First-principles data

Formula  Case  Functional  Remark  Result
one tungsten atom incorporated on the titanium sublattice of TiSi at 0.4 Å below the Si/Ti-terminated (210) face  in the b < c < a setting  r2SCAN+rVV10 on rescaled rev-vdW-DF2 geometries  the same calculation in rev-vdW-DF2 missed its lab check on pure metals; not fully relaxed  E_f(W_Ti) with respect to solid W and Ti 1.26 eV; energy change on moving the impurity to this site from an equivalent site 5.1 Å below the surface -0.19 eV
Br in place of one Ti atom 2.8 Å below the Si/Ti-terminated C54-TiSi2(131) surface  axes a < b < c, Br relaxes off the site  RPBE on rescaled rev-vdW-DF2 geometries  the same calculation in rev-vdW-DF2 missed its lab check on pure metals; a host atom moved far off its site; metastable, as a structure with a displaced host atom lies over 1 eV lower  substitution energy of Br for Ti (Br referenced to gas-phase HBr minus ½ H2, Ti to solid Ti) 5.69 eV
Ti in place of one Mo atom 2.5 Å below the Mo(111) surface  -  BEEF-vdW on rescaled rev-vdW-DF2 geometries  the same calculation in rev-vdW-DF2 missed its lab check on pure metals  E_f(Ti_Mo) with respect to solid Ti and Mo -0.62 eV; energy change on moving the impurity to this site from an equivalent site 5.2 Å below the surface -0.06 eV
La on Hf's site in amorphous Hf41Si11N48  mean over sites  RPBE on r2SCAN geometries  not checked against measurements; a learned potential made the glass  E_sub (vs. bulk La and bulk Hf) 0.56 eV
S in place of one Si atom 5.4 Å below the Sc-terminated ScSi(010) surface  axes c < a < b  rev-vdW-DF2  this method missed its lab check on pure metals; run without spin, though it may be magnetic  substitution energy of S for Si (S referenced to gas-phase H2S minus H2, Si to solid Si) -0.68 eV
Nb_Al in NiAl(110) (Al/Ni-terminated, site depth 4.2 Å)  -  rev-vdW-DF2  this method missed its lab check on pure metals  E_f(Nb_Al) with respect to solid Nb and Al 1.50 eV
substitutional Rh at the Si site 1.4 Å below the Si-terminated (011) surface of MnP-type RhSi  unit cell with b < a < c  BEEF-vdW on rescaled rev-vdW-DF2 geometries  the same calculation in rev-vdW-DF2 missed its lab check on pure metals  E_f(Rh_Si) with respect to solid Rh and Si 2.75 eV; energy change on moving the impurity to this site from an equivalent site 4.2 Å below the surface -0.40 eV
substitutional Rh on the Ta site 0.6 Å below the N-terminated ε-TaN(10-11) surface  -  BEEF-vdW on rescaled rev-vdW-DF2 geometries  the same calculation in rev-vdW-DF2 missed its lab check on pure metals  E_f(Rh_Ta) with respect to solid Rh and Ta 1.38 eV
Sc substituting for one Si atom in the top layer of the Ni/Si-terminated NiSi(010) surface  unit cell with b < a < c  BEEF-vdW on rescaled rev-vdW-DF2 geometries  the same calculation in rev-vdW-DF2 missed its lab check on pure metals  E_f(Sc_Si) with respect to solid Sc and Si -1.02 eV; energy change on moving the impurity to this site from an equivalent site 5.0 Å below the surface -1.30 eV
Pd substituting for one Ti atom in the first layer of the Ti(0001) surface  -  r2SCAN+rVV10 on rescaled rev-vdW-DF2 geometries  the same calculation in rev-vdW-DF2 missed its lab check on pure metals; magnetic, but relaxed without spin  E_f(Pd_Ti) with respect to solid Pd and Ti -1.48 eV; energy change on moving the impurity to this site from an equivalent site 4.5 Å below the surface -0.58 eV
Zn-doped Ru(10-11) (one substitutional dopant, site 4.4 Å below the surface)  -  rev-vdW-DF2  this method missed its lab check on pure metals  E_f(Zn_Ru) with respect to solid Zn and Ru 0.50 eV
Pd substituting for one Rh atom in the first layer of the Rh(111) surface  -  BEEF-vdW on rescaled rev-vdW-DF2 geometries  the same calculation in rev-vdW-DF2 missed its lab check on pure metals  E_f(Pd_Rh) with respect to solid Pd and Rh -0.16 eV; energy change on moving the impurity to this site from an equivalent site 4.3 Å below the surface -0.49 eV
Rh substituted for a single top-layer N atom at the (100) face of TiN  off-site relaxation of Rh  RPBE on rescaled rev-vdW-DF2 geometries  the same calculation in rev-vdW-DF2 missed its lab check on pure metals  energy to substitute Rh for N, with Rh from Rh(s) and N released as gaseous NH3 minus 3/2 H2 1.51 eV; energy change on moving the impurity to this site from an equivalent site 4.3 Å below the surface -3.89 eV
substitutional Sc on a top-layer Si site of the Ru/Si-terminated CsCl-structure RuSi(110) surface  -  BEEF-vdW on rescaled rev-vdW-DF2 geometries  the same calculation in rev-vdW-DF2 missed its lab check on pure metals  E_f(Sc_Si) with respect to solid Sc and Si -0.98 eV; energy change on moving the impurity to this site from an equivalent site 4.2 Å below the surface -0.21 eV
B substituting for Ta in amorphous Ta4N  mean value over the sites sampled  PBEsol on r2SCAN geometries  not checked against measurements; a learned potential made the glass  E_sub (vs. bulk B and bulk Ta) 0.92 eV
substitutional Rh at the Mo site 2.4 Å below the Si-terminated (10-11) surface of hexagonal MoSi2  -  RPBE on rescaled rev-vdW-DF2 geometries  the same calculation in rev-vdW-DF2 missed its lab check on pure metals  E_f(Rh_Mo) with respect to solid Rh and Mo -0.27 eV; energy change on moving the impurity to this site from an equivalent site 4.6 Å below the surface -0.60 eV
Co-doped Cu(111) (one substitutional dopant, site 4.1 Å below the surface)  -  rev-vdW-DF2  this method missed its lab check on pure metals; its moment differs between functionals, so its structure may too  substitutional formation energy referenced to ferromagnetic solid Co and to solid Cu 0.60 eV
Sc_Al in RuAl(100) (Al-terminated, top-plane site)  -  rev-vdW-DF2  this method missed its lab check on pure metals  E_f(Sc_Al) with respect to solid Sc and Al -0.51 eV; energy change on moving the impurity to this site from an equivalent site 5.8 Å below the surface -0.71 eV
Ni(100) (FM state) with Pt on one Ni site 3.4 Å deep  -  rev-vdW-DF2  this method missed its lab check on pure metals  substitution energy of Pt for Ni relative to solid Pt and ferromagnetic bulk Ni -0.13 eV; energy change on moving the impurity to this site from an equivalent site 5.2 Å below the surface -0.01 eV
Ni-terminated δ-Ni2Si(100) with Rh substituted for one Ni atom 3.8 Å below the surface  unit cell with b < a < c  r2SCAN+rVV10 on rescaled rev-vdW-DF2 geometries  the same calculation in rev-vdW-DF2 missed its lab check on pure metals; the clean slab may be magnetic  substitution energy of Rh for Ni relative to solid Rh and ferromagnetic bulk Ni -0.19 eV
one tin atom incorporated on the titanium sublattice of Ti5Si3 at 1.1 Å below the Si/Ti-terminated (0001) face  -  RPBE on rescaled rev-vdW-DF2 geometries  the same calculation in rev-vdW-DF2 missed its lab check on pure metals; metastable, as a structure with a displaced host atom lies over 1 eV lower  substitution energy referenced to solid α-Sn and solid Ti 2.23 eV; energy change on moving the impurity to this site from an equivalent site 3.8 Å below the surface -0.57 eV